Calculated properties

| Formula | Symmetry | Case | measured | Theory | Result |
|---|---|---|---|---|---|
| TaRu4Au | F-43m | on the lattice of TaFe4Au | - | DFT (r2SCAN) | ν_VRH 0.377; vL (polycrystal) 6.264 km s⁻¹; S-wave velocity of the polycrystalline material 2.782 km s⁻¹; Debye temperature (elastic) 393.1 K |
| Ru3GaC | Pm-3m | - | - | DFT-PBEsol | ν_VRH 0.289; vL (polycrystal) 6.705 km s⁻¹; S-wave velocity of the polycrystalline material 3.650 km s⁻¹; Debye temperature (elastic) 521.1 K |
| WPd3 | Pm-3m | - | - | PET-OMat-S (machine-learned potential) | ν_VRH 0.342; vL (polycrystal) 5.111 km s⁻¹; S-wave velocity of the polycrystalline material 2.503 km s⁻¹; Debye temperature (elastic) 337.4 K |
| cesium hexafluorostannate(IV) (Cs2SnF6) | Fm-3m | - | - | DFT (LDA) | ν_VRH 0.353; vL (polycrystal) 2.602 km s⁻¹; S-wave velocity of the polycrystalline material 1.241 km s⁻¹; Debye temperature (elastic) 156.2 K |
| ordered Sn0.5Ge0.5 | F-43m | - | - | DFT (r2SCAN) | ν_VRH 0.230; empirically predicted hardness HV 5.461 GPa; vL (polycrystal) 4.323 km s⁻¹; S-wave velocity of the polycrystalline material 2.559 km s⁻¹; Debye temperature (elastic) 275.4 K |
| TaZn2 | Fd-3m | - | - | hybrid DFT (HSE06) | ν_VRH 0.234; vL (polycrystal) 5.038 km s⁻¹; S-wave velocity of the polycrystalline material 2.970 km s⁻¹; Debye temperature (elastic) 398.8 K |
| La4NbAs2Te | P2/m | on the lattice of La4SbAs2Te | - | hybrid DFT (HSE06) | ν_VRH 0.310; vL (polycrystal) 3.623 km s⁻¹; S-wave velocity of the polycrystalline material 1.903 km s⁻¹; Debye temperature (elastic) 200.1 K |
| CoPSe | P213 | - | - | DFT-PBEsol | ν_VRH 0.200; vL (polycrystal) 6.932 km s⁻¹; S-wave velocity of the polycrystalline material 4.246 km s⁻¹; Debye temperature (elastic) 578.6 K |
| CuCo | Pmma | - | - | DFT-PBEsol | ν_VRH 0.345; vL (polycrystal) 5.547 km s⁻¹; S-wave velocity of the polycrystalline material 2.698 km s⁻¹; Debye temperature (elastic) 406.9 K |
| nickel diphosphide (NiP2) | Pa-3 | on the lattice of PtP2 | - | DFT (r2SCAN) | ν_VRH 0.061; vL (polycrystal) 6.425 km s⁻¹; S-wave velocity of the polycrystalline material 4.394 km s⁻¹; Debye temperature (elastic) 570.0 K |
| Zr4C | Pm-3m | - | - | DFT (r2SCAN) | ν_VRH 0.305; vL (polycrystal) 5.725 km s⁻¹; S-wave velocity of the polycrystalline material 3.034 km s⁻¹; Debye temperature (elastic) 373.0 K |
| LiTaPtZn | F-43m | - | - | hybrid DFT (HSE06) | ν_VRH 0.285; vL (polycrystal) 4.731 km s⁻¹; S-wave velocity of the polycrystalline material 2.594 km s⁻¹; Debye temperature (elastic) 353.6 K |
| MoMnIrGe | F-43m | - | - | DFT (LDA) | ν_VRH 0.334; vL (polycrystal) 5.541 km s⁻¹; S-wave velocity of the polycrystalline material 2.768 km s⁻¹; Debye temperature (elastic) 389.9 K |
| Nb6NiAu | Pm-3 | - | - | DFT (r2SCAN) | ν_VRH 0.318; vL (polycrystal) 5.482 km s⁻¹; S-wave velocity of the polycrystalline material 2.834 km s⁻¹; Debye temperature (elastic) 367.0 K |
| Co5Fe3 | Cmmm | - | - | DFT-PBEsol | ν_VRH 0.334; vL (polycrystal) 6.184 km s⁻¹; S-wave velocity of the polycrystalline material 3.085 km s⁻¹; Debye temperature (elastic) 465.3 K |
| Rb3CoH6 | Fm-3m | - | - | DFT (LDA) | ν_VRH 0.249; vL (polycrystal) 3.797 km s⁻¹; S-wave velocity of the polycrystalline material 2.196 km s⁻¹; Debye temperature (elastic) 300.1 K |
| Hf4BP3 | Pm-3m | - | - | vdW-DF3-opt1 | ν_VRH 0.253; vL (polycrystal) 5.328 km s⁻¹; S-wave velocity of the polycrystalline material 3.062 km s⁻¹; Debye temperature (elastic) 396.4 K |
| zinc-blende ZnSe | - | - | Poisson's ratio 0.28 (polycrystal, CVD), longitudinal speed of sound 4.58 km/s, transverse speed of sound 2.46 km/s, Debye temperature 271 K (zincblende, calorimetric, low-temperature limit) | WC | ν_VRH 0.312; vL (polycrystal) 4.412 km s⁻¹; S-wave velocity of the polycrystalline material 2.305 km s⁻¹; Debye temperature (elastic) 272.8 K |
| Ba3SnO5 | P-43m | on the lattice of Ba3GeO5 | - | DFT-PBEsol | ν_VRH 0.410; vL (polycrystal) 4.511 km s⁻¹; S-wave velocity of the polycrystalline material 1.762 km s⁻¹; Debye temperature (elastic) 223.8 K |
| BaSrAgSb | F-43m | - | - | DFT-PBEsol | ν_VRH 0.250; vL (polycrystal) 3.294 km s⁻¹; S-wave velocity of the polycrystalline material 1.903 km s⁻¹; Debye temperature (elastic) 197.9 K |
| MgNi2 | Fd-3m | - | - | DFT (LDA) | ν_VRH 0.281; vL (polycrystal) 6.274 km s⁻¹; S-wave velocity of the polycrystalline material 3.461 km s⁻¹; Debye temperature (elastic) 498.9 K |
| CrHf2Pd | Fm-3m | - | - | DFT-PBEsol | ν_VRH 0.342; vL (polycrystal) 4.393 km s⁻¹; S-wave velocity of the polycrystalline material 2.151 km s⁻¹; Debye temperature (elastic) 282.4 K |
| Lu3TlC | Pm-3m | - | - | DFT-PBEsol | ν_VRH 0.171; vL (polycrystal) 4.140 km s⁻¹; S-wave velocity of the polycrystalline material 2.608 km s⁻¹; Debye temperature (elastic) 310.2 K |
| BaYPt4 | F-43m | - | - | DFT (r2SCAN) | ν_VRH 0.350; vL (polycrystal) 3.854 km s⁻¹; S-wave velocity of the polycrystalline material 1.852 km s⁻¹; Debye temperature (elastic) 228.7 K |